compound  case  method  remark  result
Si(100)-(2×1) with Br-saturated dimers (1 Br on each dimer Si)  one impact of a neutral 25 eV Ar atom, incident along the normal, aimed at a point 0.1 Å from the highest Si atom, on a line that passes 0.77 Å from Br 2.1 Å above the top and 0.10 Å from Si at the top, slab at 0 K  r2SCAN molecular dynamics  one trajectory, not a mean  final KE of the retained atoms (t = 570 fs) 4.38 eV; rise in the system's potential energy when the run ends at 570 fs 9.62 eV; energy transferred to the surrounding solid, modelled by damping, over the full 570 fs trajectory 6.52 eV
gas-phase ion-pair formation e⁻ + FeCp(OH) → FeCp⁺ + OH⁻ + e⁻  -  B2GP-PLYP-D3(BJ)//ωB97X-D3(BJ)  not checked against measurements  0 K thermochemical limit for the reaction 9.42 eV